Crystal & Theory & Remark & Activation barrier with respect to the separately adsorbed reactants [eV] \\
\hline
reaction ZrCl4* + AlI3* → AlClI3* + ZrCl3* on D0₂₃-structured ZrAl3(110) with Al termination & optB88-vdW//rev-vdW-DF2 & the same calculation in rev-vdW-DF2 missed its lab check; a lower path, on which other bonds change too, may exist; a much lower path may exist; further bonds break past the saddle & 2.12 \\
the reaction CH3C(O)2CHC(CH)O* + O* → CH3C(O)2CHC(C)O* + OH* on Ir(100) & optB88-vdW//rev-vdW-DF2 & the same calculation in rev-vdW-DF2 missed its lab check & 1.06 \\